DFT results

Task: estimate the r2SCAN ΔSCF result for an O atom (neighbours Ga at 1.82 Å (which has 4 O), Zn at 1.91 Å (5 O), Zn at 1.91 Å (4 O); 3.08 Å from the defect) at an O vacancy holding two H (charge 0; as two H on metals; the missing O was bonded to 1 Ga and 3 Zn; nearest metals Zn at 2.0 Å, Ga at 2.2 Å, Zn at 2.3 Å, Zn at 2.3 Å and Ga at 3.3 Å) in a-GaZnO (Ga:Zn = 1:2) (remark: not checked against measurements; a learned potential made the glass).
Answer: core-electron binding energy shift ΔCEBE of O 1s from the O mean in the defect-free film -0.25 eV

Q: What does PBEsol ΔSCF on r2SCAN+rVV10 geometries give for a surface O atom (bonded to H and 2 La, and to Zr of the adsorbate; donating an H bond to O; level with the adsorbate-free surface's top heavy atom; one of 2 alike) beside the adsorbed product of the step O-H* + ZrCl4 → O-ZrCl3* + HCl on hydroxyl-covered hexagonal La₂O₃(0001) bearing 10.0 OH groups per square nanometer (areal coverage of 0.83 per square nanometer) (remark: its lab check passed, but had no case like this; one of several forms of this termination; the surface is metastable, as it has a lower form; the substrate's O line converged slowly; the product may have lower forms; a little less sure, as it converged slowly)?
A: The O 1s binding energy shift relative to the substrate peak is 2.31 eV.

Q: What does LAK ΔSCF on r2SCAN geometries give for an O atom (neighbours Ga at 1.83 Å (which has 4 O), Zn at 1.93 Å (5 O), In at 2.27 Å (6 O); H at 2.24 Å; 2.24 Å from the defect) at an O vacancy with one H 2.9 Å away (charge -1; as H on metal; the missing O was bonded to 2 Ga and 1 Zn; the metals nearest to the vacant site are In at 2.1 Å, In at 2.1 Å, Zn at 2.2 Å, Zn at 3.3 Å and Ga at 3.4 Å) in non-crystalline In–Ga–Zn oxide with [In]:[Ga]:[Zn] = 2:1:2 (remark: not checked against measurements; a learned potential made the glass; it may ionize in a larger cell; metals trap two of the electrons, and in HSE06 such forms are almost never as stable as charge +1; includes a lasting rearrangement of the glass; without the cell's charged background, about 0.2 eV higher per unit of positive charge)?
A: The core-electron binding energy shift ΔCEBE of O 1s from the O mean in the defect-free film is -0.77 eV.

Task: estimate the LAK ΔSCF on r2SCAN geometries result for an O atom (neighbours Ga at 1.86 Å (which has 4 O), Zn at 1.97 Å (4 O), Zn at 2.10 Å (4 O), In at 2.39 Å (6 O)) in non-crystalline In–Ga–Zn oxide with [In]:[Ga]:[Zn] = 1:1:2 (quenched structure 7, no defects) (remark: not checked against measurements; a learned potential made the glass).
Answer: core-electron binding energy shift ΔCEBE of O 1s from the O mean in the defect-free film 0.46 eV

Q: What does r2SCAN ΔSCF give for an O atom (neighbours Ga at 1.83 Å (which has 4 O), Ga at 1.85 Å (4 O), In at 2.09 Å (6 O); 3.5 Å from the defect) at an O vacancy (charge +2; the missing O was bonded to 1 In and 2 Ga; nearest metals In at 2.4 Å, Ga at 2.5 Å, Ga at 2.6 Å, Ga at 2.8 Å and Ga at 3.2 Å) in a-InGaO (In:Ga = 1:2) (remark: not checked against measurements; a learned potential made the glass; includes a lasting rearrangement of the glass; without the cell's charged background, about 0.2 eV higher per unit of positive charge)?
A: The core-electron binding energy shift ΔCEBE of O 1s from the O mean in the defect-free film is 0.06 eV.

Task: estimate the r2SCAN ΔSCF on HSE06 geometries result for an O atom (bonded to 3 Si at 1.77 to 1.88 Å; 2.2 Å from the defect's centre; 2.6 Å into the amorphous SiO2 from the interface) at an O vacancy (charge +2; 4.6 Å into the amorphous SiO2 from the interface) in a stack of monoclinic HfO2(001) on amorphous SiO2 (remark: atoms' shifts narrowly missed their lab check; one small model of the interface; includes this model's interface dipole).
Answer: O 1s binding energy shift with respect to the average peak position within the monoclinic HfO₂ without the defect 4.52 eV

Q: What does HSE06 ΔSCF on r2SCAN+rVV10 geometries give for an O atom (in C7H12HfNO; bonded to H and Hf, and to Ta of the surface) of the adsorbed product of the step O-Hf(C5H5)(NMe2)2* + H2O → O-Hf(C5H5)(NMe2)(OH)* + HNMe2 (earlier: HfCp(NMe2)3 binds at O-H and loses NMe2 as HNMe2) on a-Ta₂O₅ functionalized with OH at 4.7 groups/nm² (areal coverage of 0.79 per square nanometer) (remark: not checked against measurements; one small patch, and a learned potential made the glass; the surface is metastable, as it has a lower form; the product may have lower forms)?
A: The ΔEB(O 1s) relative to O bound to 2 H in H₂O(g) is -3.10 eV.

Q: What does PBEsol ΔSCF on HSE06 geometries give for an O atom (bonded to 1 Al at 1.82 Å and 2 Zr at 2.09 to 2.11 Å; 2.4 Å from the defect's centre; at the interface) at an O vacancy (charge +1; spin moment 1 μB; 1.8 Å into the amorphous ZrO2 from the interface) in a stack of amorphous ZrO2 on amorphous Al2O3 (remark: atoms' shifts narrowly missed their lab check; one small model of the interface; the mean of any spin-split line)?
A: The O 1s binding energy shift relative to the average inside the defect-free amorphous ZrO₂ is 0.70 eV.